First-principles data

compound & symmetry & system & functional & result \\
\hline
Ca2ScCu9 & C2/m & (100) surface, 8.2 Å film & vdW-DF2 & density of states within about 0.2 eV of the Fermi level 0.544 states/eV per atom \\
Zn3Ca2Sr & P4/mmm, no. 123 & (110)-oriented surface, 10.4 Å thick film & DFT-HSE06 & density of states within about 0.2 eV of the Fermi level 0.737 states/eV per atom \\
LaScAl2 & P4/mmm & - & DFT-HSE06 & elastic constant C33 111.1 GPa; elastic constant C44 65.46 GPa; Poisson's ratio (Hill average) 0.242 \\
Ga3PAsSb & Pmn2_1, no. 31 & neutral vacant Sb site, 24-atom supercell & DFT-PBEsol & calculated gap between filled and empty levels 0.000 eV \\